First-principles data

Task: estimate the r2SCAN result for SrCa4Al5Sn in P-6m2.
Answer: energy of formation -0.41 eV/atom